| formula | symmetry | system | theory | nitrogen–tungsten bond distance in the defect center [Å] |
|---|---|---|---|---|
| HfZrO₄ (HZO) | Pc | (W_Hf–N_O) defect complex, polar ortho. phase, Hf and Zr (001) planes stacked alternately, O site of coordination number 3, net charge 0, C1 defect symmetry | PBEsol at r2SCAN's lattice | 1.790 |